Calculated properties

| Crystal | Symmetry | Case | Functional | Remark | Energy relative to the I-4 order [meV/atom] |
|---|---|---|---|---|---|
| ordered Cd0.25Hg0.25Zn0.5S | No. 42 | - | N12 | doubtful: it includes the strain energy of another functional's geometry | 10.81 |
| ordered Hg0.5Mg0.25Zn0.25Se | No. 39 | - | PBEsol | - | -1.014 |
| Mg4SeSTe2 | Ama2 | - | LDA | doubtful: it includes the strain energy of another functional's geometry | 19.91 |
| BeHgGe2P4 | No. 42 | - | PET-MAD-S 1.6 (machine-learned potential) | - | 4.195 |
| ordered Sn0.125Ge0.125Si0.75 | No. 1 | - | PBEsol | - | -1.487 |
| ordered ZnSn0.5Ge0.5As2 | No. 42 | - | PBEsol | - | 4.818 |
| CuHg2GaSe4 | No. 40 | - | LDA | doubtful: it includes the strain energy of another functional's geometry | 10.92 |
| InGaAlTe4 | No. 113 | P-4 order with 33% unlike pairs | vdW-DF2 | doubtful: it includes the strain energy of another functional's geometry | 0.942 |
| Cu2CdSnSe4 | No. 42 | - | PET-OMAD-S (machine-learned potential) | - | -3.628 |
| BeZnSnGeP4 | Ama2 | - | r2SCAN | - | 31.19 |
| BeZnGe2N4 | No. 39 | - | LAK | doubtful: it includes the strain energy of another functional's geometry | 52.32 |
| AgLiIn2Te4 | No. 39 | - | AM05 | doubtful: it includes the strain energy of another functional's geometry | 29.80 |
| Ag2ZnCl4 | No. 40 | - | HSE06 | doubtful: it includes the strain energy of another functional's geometry | 32.82 |
| LiGaSnSe4 | Aem2 | - | LDA | doubtful: it includes the strain energy of another functional's geometry | 43.01 |
| stannite-type Cu2ZnGeS4 | - | - | HSE06 | doubtful: it includes the strain energy of another functional's geometry | 4.192 |
| ordered HgGe0.5Si0.5As2 | No. 42 | - | r2SCAN | doubtful: it includes the strain energy of another functional's geometry | 76.01 |
| ordered Hg0.5Zn0.5SnSb2 | No. 39 | - | GAM | doubtful: it includes the strain energy of another functional's geometry | 14.31 |
| BiGa2AlN4 | No. 40 | - | HSE06 | - | 1.183 |
| Ga2Sn4BiAs | No. 39 | - | SG4 | doubtful: it includes the strain energy of another functional's geometry | 7.714 |
| ordered HgSn0.5Si0.5P2 | No. 39 | - | r2SCAN | - | 25.66 |
| Ag2SbGaSe4 | Fmm2 | - | SevenNet-l3i5 (machine-learned potential) | - | 0.790 |
| BeZnSi2As4 | P1 | - | HSE06 | - | -1.346 |
| LiCuAlGaSe4 | No. 39 | - | HSE06 | doubtful: it includes the strain energy of another functional's geometry | 0.210 |
| MgAg2GeSe4 | Ama2 | - | MS1 | doubtful: it includes the strain energy of another functional's geometry | 9.095 |